Calculated properties

At the DLPNO-CCSD(T)/CBS//B3LYP-D4 plus ωB97M-V/SMD solvation level, aqueous-phase scission of the silicon–oxygen bond in SiF₃-OSiH₃ (a molecular model for SiO₂) by the HF₂⁻ ion (3 extra explicit H2O, [etchant] = 1 M, associative pathway) (remark: this method missed its lab check; rough, as its top isn't a saddle) shows a Gibbs free energy barrier at 25 °C (largest rise from the reactants or any preceding minimum) of 30.8 kJ mol⁻¹ and a common logarithm of the transition-state theory (TST) rate per bond per second in 1 molar etchant at 25 °C of 7.4.